A neutral Zr vacancy (3-fold site) in Zr8N2O [C2/m] (33-atom cell, from the pure elements) was studied in DFT-HSE06 (remark: doubtful: it includes the strain energy of another functional's geometry), where its energy of formation equals 4.7 eV.